r²SCAN+rVV10 run on vacancy-compensated Li-doped HfO2 (monoclinic, P21/c) with 6.25% Li on cation sites and 4.69% vacancies on O sites, zero external stress, random alloy modelled by one Hf30Li2O61 SQS finished: effective coordination number of Li = 4.7, mean bond length of Li = 2.074 Å, effective coordination number of Hf = 6.5, mean bond length of Hf = 2.114 Å, effective coordination number of O = 3.4, mean bond length of O = 2.116 Å